| compound | system | method | remark | result |
|---|---|---|---|---|
| amorphous SiO2 with 4.1 OH per nm² | reaction O-H* + (O)2GaMe* → (O)3Ga* + CH4 (later ligand exchange; following O-H* + GaMe3 → O-GaMe2* + CH4 and then O-H* + O-GaMe2* → (O)2GaMe* + CH4; the grafted Ga is bonded to two O of the surface), 1.45 nm² cell | ωB97M-V//r2SCAN+rVV10 with a CCSD(T) cluster correction | r2SCAN+rVV10 missed its lab check on barriers; may be largely strain; one patch of a glass that a learned potential made | ΔE‡ 2.50 eV; reverse reaction barrier relative to the adsorbed product state 1.31 eV |
| H-terminated Si(100)-(2×1), one H per surface dimer atom | reaction Si-H* + aniline → Si-NHPh* + H2, 1.18 nm² supercell | ωB97M-V//r2SCAN+rVV10 | r2SCAN+rVV10 missed its lab check on barriers; a lower path may exist | barrier height measured from the adsorbed state 1.80 eV; E$_{TS}$ relative to the separated reactants 1.33 eV |